Computed values

hexagonal In2GaAlO6 in P-6m2 by PBE+D3(BJ) → calculated smallest direct gap 1.918 eV